Calculated properties

Calculations on cubic ZnHf3 [Pm-3m] with HSE06 hybrid DFT yield a volume per atom of 20.2 Å³/atom.